Simulation summary

Task: estimate the r2SCAN + harmonic transition-state theory result for interstitial oxygen (Oᵢ) diffusion in N₂TaTi (space group I4₁/amd) (kick-out path with O replacing lattice N, fastest axis [001], H₂O and H₂ partial pressures of 1 bar each, dilute limit, compound formation neglected) (remark: not checked against measurements; the real crystal is probably full of vacancies, unlike this ideal one; one saddle of the network is mostly a move of host atoms, with an assumed prefactor).
Answer: log10 of the permeability in atoms/(m s) (100 °C) -35.2, log10 of the permeability in atoms/(m s) (400 °C) -10.6 and log10 of the permeability in atoms/(m s) (800 °C) 0.9

Task: estimate the RPBE + harmonic transition-state theory on rescaled r2SCAN geometries and vibrations result for interstitial nitrogen (Nᵢ) diffusion in MoP (space group P-6m2) (along the fastest axis, which lies in the (001) plane, N₂ pressure of 1 bar, dilute-solution approximation, ignoring compound phases) (remark: not checked against measurements).
Answer: log10 of the permeability in atoms/(m s) (100 °C) -48.3, log10 of the permeability in atoms/(m s) (400 °C) -18.8 and log10 of the permeability in atoms/(m s) (800 °C) -5.0

Q: What does RPBE + harmonic transition-state theory on rescaled r2SCAN geometries and vibrations give for interstitial oxygen (Oᵢ) diffusion in B₂Ta (space group P6/mmm) (along the fastest axis, which lies in the (001) plane, O₂ pressure of 1 bar, dilute-solution approximation, ignoring compound phases) (remark: not checked against measurements; the real crystal is probably full of vacancies, unlike this ideal one; a lower path may have been missed)?
A: The log10 of the permeability in atoms/(m s) (100 °C) is -19.9, the log10 of the permeability in atoms/(m s) (400 °C) is -3.3 and the log10 of the permeability in atoms/(m s) (800 °C) is 4.4.

Task: estimate the RPBE + harmonic transition-state theory on rescaled r2SCAN geometries and vibrations result for He migration by the interstitial mechanism in Pd (space group Fm-3m) (under 1 bar of He, as if the solution stayed dilute and no compound formed) (remark: not checked against measurements; run without spin, though r2SCAN would give the crystal moments; rough, as the barrier is comparable to kT).
Answer: log10 of the permeability in atoms/(m s) (100 °C) -35.8, log10 of the permeability in atoms/(m s) (400 °C) -12.6 and log10 of the permeability in atoms/(m s) (800 °C) -1.9